compound & space group & functional & result \\
\hline
In2(NO2)Cl5 & No. 38 & rev-vdW-DF2 & energy above the convex hull of competing phases 77 meV per atom \\
InBO2 & No. 4 & r²SCAN, of the electrons alone & Δn 0.306; refractive index n 2.166 \\
Au2SO4 & Ccce & r²SCAN+D4 & average volume per atom 15.6 A^3/atom \\
molybdenum arsenide MoAs & No. 187 & r²SCAN+rVV10 & net magnetization 0.00 μB per atom \\